First-principles data

Crystal	Symmetry	Theory	Result
tetragonal LaBiOS2	-	r2SCAN	volume 23.1 Å³ per atom
CsZn4P3	P4/mmm	r2SCAN	hole mass in the heaviest direction 3.58 mₑ; holes' distance to the next band at their edge 0.00 eV; electrons' least distance to the next band, among the states near their edge 1.13 eV; holes' least distance to the next band, among the states near their edge 0.00 eV; mean mass of the heavier carrier 0.65 mₑ
HgBC4N4	R-3	r2SCAN	electronic permittivity 1.83; lowest optical vibration at Γ 15 cm⁻¹; highest vibration at Γ, with the longitudinal shift 2343 cm⁻¹
BeTiF6	Fm-3m	r2SCAN	formation energy -3.50 eV per atom